{"formula": "Ga2AlP2As", "sg": "P3m1", "xc": "PBE+SOC", "calculated VBM–CBM gap [eV]": 1.4}
{"formula": "ZnSiO3", "sg": "Ibam", "xc": "HSE06", "calculated maximum bandgap in the neighbourhood of the Fermi energy [eV]": 5.358, "calculated energy gap between occupied and unoccupied states [eV]": 5.358}
{"formula": "monoclinic Cr1 H1 V1", "sg": "No. 8", "xc": "PBE", "volume per atom [Å3/atom]": 9}
{"formula": "tetragonal hafnium germanate", "sg": "No. 88", "xc": "r2SCAN+rVV10", "calculated maximum bandgap in the neighbourhood of the Fermi energy [eV]": 4.740, "calculated energy gap between occupied and unoccupied states [eV]": 4.740}
{"formula": "ZB gallium arsenide (110)", "case": "4.1 Å film", "lab value": "ionisation energy 5.47 eV ((110) face, 300 K, photoelectric threshold)", "xc": "HSE06@PBE", "ionization potential (IP) [eV]": 5.6}
{"formula": "orthorhombic Ge4 Si4 Ta1 Ti2 Zr1", "sg": "No. 21", "xc": "PBEsol", "volume per atom [Å3/atom]": 15}
{"formula": "hexagonal Ag1 Co1 Cu2", "sg": "No. 187", "xc": "vdW-DF-C09", "net magnetization [μB/atom]": 0.4}
{"formula": "Cs2PbSnI6", "sg": "P4/mmm", "xc": "revPBE+D3(BJ)", "volume per atom [Å3/atom]": 48}